Formula & Case & Theory & Remark & Rice-Wang change in the work of separation per solute atom (negative if embrittling) (solute at its most stable site on either fracture surface) [eV] \\
\hline
F-doped Σ3 (112)[1-10] symmetric tilt grain boundary in bcc Mo & one impurity atom per 0.73 nm² & DFT-PBEsol & only its sign in r2SCAN was checked against measurements & -5.06 \\